Calculated properties

Within N12, Mg2 Nb1 Pd3 (P4/mmm) is found to have a bulk elastic modulus of 125 GPa.
Within LAK, ZrMoSe2Te2 (P3m1) is found to have an electronic DOS in a window of about ±0.2 eV centered on the Fermi energy of 0.322 states/eV per atom.